formula & symmetry & system & method & result \\
\hline
In2GaAlAs4 & R3m & - & r2SCAN meta-GGA & computed widest gap near the Fermi level 0.394 eV; computed gap between filled and empty levels 0.394 eV \\
TaWO$_{4}$ & Pmn2$_{1}$ & (100) face, 6.9 Å thick & HSE06 hybrid DFT & work function 3.34 eV \\
RuAl2 & I4/mmm & - & SCAN+rVV10 & computed gap between filled and empty levels 0.000 eV \\
Zn$_{5}$STe$_{4}$ & Imm2 & - & MACE-MPA-0 (machine-learned potential) & volume 27.7 Å³ per atom \\